Calculated properties

According to PBEsol+D3, a neutral nitrogen vacancy (V_N) (site 2 of 3) in In₈N₃P₂As₃ in #6 (simulation box of 32 atoms) has a theoretical highest occupied to lowest unoccupied eigenvalue gap of 0.000 eV.
According to r²SCAN, a neutral platinum vacancy (V_Pt) in PtRh in #141 (simulation box of 32 atoms) has a density of electronic states g(E) within roughly 0.4 eV on either side of the Fermi level of 1.500 states/eV per atom.
At the DFT-LDA level, CaF2-type NiSi₂ shows a density of electronic states g(E) within roughly 0.4 eV on either side of the Fermi level of 0.274 states/eV per atom.
At the AM05 level, Sn₂Pb₂Se₃Te in #25 shows a theoretical electronic band gap of 0.00 eV.